Simulation summary

formula, case, method, remark, result
substitutional As on the Si sublattice at the B20 CoSi(001)/Ti(0001) coincidence interface, "solute coverage 1 atom per 1.15 nm², 6:15 coincidence cell, 0° rotation, Ti strained 3.4% and -0.5%", RPBE, "the same calculation in r2SCAN missed its lab check; an idealized interface, with no sites tried inside the Ti; the partner has distorted; a lower structure may exist; a lower, rearranged form isn't counted; the interface was relaxed in a higher electronic state; the conductor would break within itself first", Rice-Wang change in the work of separation per solute atom (negative if embrittling) (solute on the Ti fracture surface) -0.55 eV
substitutional Sb on a Si site at the tetragonal MoSi₂(110)/bcc Ta(110) coincidence interface, "solute coverage 1 atom per 1.06 nm², 3:7 coincidence cell, 24.7° rotation, Ta strained 1.4% and -3.1%", RPBE, "the same calculation in r2SCAN missed its lab check; an idealized interface, with no sites tried inside the Ta; the conductor would break within itself first", Rice-Wang change in the work of separation per solute atom (negative if embrittling) (solute on the Ta fracture surface) -2.50 eV
B at the coincidence interface of Cu(111) with N-terminated WC-type TaN(0001), "one solute atom per 0.66 nm², matched at 4:3 surface cells, rotated by 30°, TaN strained by -0.6% and -0.6%", PBEsol, "the same calculation in r2SCAN missed its lab check; an idealized interface, with no sites tried inside the TaN; the fracture surfaces are metastable", Rice-Wang change in the work of separation per solute atom (negative if embrittling) (solute on the Cu fracture surface) 1.18 eV
Mn at the coincidence interface of Ir(111) with N-terminated wurtzite AlN(000-1), "one solute atom per 0.77 nm², matched at 4:3 surface cells, rotated by 30°, AlN strained by 1% and 1%", r²SCAN, "this method missed its lab check; an idealized interface, with no sites tried inside the AlN; the fracture surfaces are metastable", Rice-Wang change in the work of separation per solute atom (negative if embrittling) (solute on the Ir fracture surface) -0.21 eV; change in the work of separation per area (solute on the Ir fracture surface) -0.04 J/m²
interstitial N at the metastable form of the coincidence interface of NiAl(110) with N-terminated wurtzite AlN(000-1), "interfacial solute density of one atom per 0.93 nm², 8:11 surface cells in coincidence at 12.4°, AlN side strained by 3.7% and -2.7%", RPBE, "the same calculation in r2SCAN missed its lab check; an idealized interface, with no sites tried inside the AlN; the clean interface may be only metastable; may depend strongly on the coverage; the conductor would break within itself first; the fracture surfaces are metastable; includes a transfer of charge that parted faces wouldn't have", Rice-Wang change in the work of separation per solute atom (negative if embrittling) (solute on the AlN fracture surface) -0.67 eV
"Ni at the Cu(111)/Ta₂N(0001) coincidence interface (trigonal Ta₂N, Ta-terminated)", "interfacial solute density of one atom per 0.72 nm², 13:9 surface cells in coincidence at 13.9°, Ta₂N side strained by -1.2% and -1.2%", PBEsol, "the same calculation in r2SCAN missed its lab check; an idealized interface, with no sites tried inside the Ta2N; the conductor would break within itself first", Rice-Wang change in the work of separation per solute atom (negative if embrittling) (solute on the Cu fracture surface) 0.25 eV
"Al-site W at the commensurate RuAl(110)/TaN(0001) heterointerface, with TaN in the WC structure type and Ta-terminated", "interfacial solute density of one atom per 1.51 nm², 6:10 surface cells in coincidence at 24.7°, TaN side strained by 1.6% and -0.5%", RPBE, "the same calculation in r2SCAN missed its lab check; an idealized interface, with no sites tried inside the TaN; the conductor would break within itself first", Rice-Wang change in the work of separation per solute atom (negative if embrittling) (solute on the RuAl fracture surface) -0.22 eV
"IrAl (CsCl prototype), Σ3 (112)[1-10] symmetric tilt grain boundary, Mg on Ir site", A = 0.88 nm² per solute, PBEsol, not checked against measurements, Rice-Wang change in the work of separation per solute atom (negative if embrittling) (solute at its most stable site on either fracture surface) -2.20 eV
Cl segregated at the Σ5 (210)[001] symmetric tilt grain boundary in bcc W, A = 0.90 nm² per solute, RPBE, only its sign in r2SCAN was checked against measurements; the fracture surfaces are metastable, Rice-Wang change in the work of separation per solute atom (negative if embrittling) (solute left where the cleavage finds it) -4.48 eV
"interfacial W in the Rh(111)/Ta-TaN(0001) coincidence interface (Ta-terminated TaN, WC structure type)", "interfacial solute density of one atom per 1.00 nm², 16:13 surface cells in coincidence at 13.9°, TaN side strained by 1.5% and 1.5%", r²SCAN, "this method missed its lab check; an idealized interface, with no sites tried inside the TaN; the host has moments that may be an artifact; the conductor would break within itself first", Rice-Wang change in the work of separation per solute atom (negative if embrittling) (solute on the Rh fracture surface) -0.53 eV; change in the work of separation per area (solute on the Rh fracture surface) -0.08 J/m²
Ta on the Si site at the (113) twin boundary in C54 TiSi₂, "one solute per 0.72 nm² of boundary, lattice parameters ordered a < b < c", PBEsol, not checked against measurements; the fracture surfaces are metastable, Rice-Wang change in the work of separation per solute atom (negative if embrittling) (solute left where the cleavage finds it) 1.04 eV
Ti substituting for Rh at the Σ3 (111)[1-10] symmetric tilt grain boundary in CsCl-type RhAl, one solute atom per 0.61 nm², PBEsol, not checked against measurements; the fracture surfaces are metastable, Rice-Wang change in the work of separation per solute atom (negative if embrittling) (solute left where the cleavage finds it) -0.33 eV